Simulation summary

1. La2PtSi3 (Fmmm, no. 69): r2SCAN reflectivity for light of wavelength 450 nm 44 %, reflectivity for light of wavelength 550 nm 45 %, reflectivity for light of wavelength 633 nm 47 %, reflectivity for light of wavelength 650 nm 48 %